First-principles data

V_As defect in the interface region of HfO2 on GaAs(110), distance into GaAs from interface 1 of 7.1 Å, interface 1 being the upper (110) face of GaAs against HfO2, neighbours 4 Ga / hybrid DFT (HSE06) (remark: one site in one model; a metastable level; the defect moves or rebonds away from this site; this method missed its lab check) / trap energy ET − EV for the -2/-3 transition, with respect to the GaAs valence band 0.71 eV / CTL (-2/-3) depth below the GaAs CBM 0.54 eV / thermodynamic transition level ε(-2/-3) relative to the valence band maximum of amorphous HfO2 4.11 eV / depth of the (-2/-3) defect level below the conduction band edge of amorphous HfO2 1.44 eV